Calculated properties

- the reaction cyclo[C(CHCH2)CHCHCHCHCH]* → cyclo[C(CHCH)CHCHCHCHCH]* + H* on Ru(0001): RPBE//rev-vdW-DF2 (remark: not checked against measurements) reaction energy relative to isolated adsorbed species, without coadsorbate interactions -0.18 eV
- COOH* → CO* + OH* on Mo(110): r²SCAN+rVV10//rev-vdW-DF2 (remark: not checked against measurements) reaction energy relative to isolated adsorbed species, without coadsorbate interactions -1.26 eV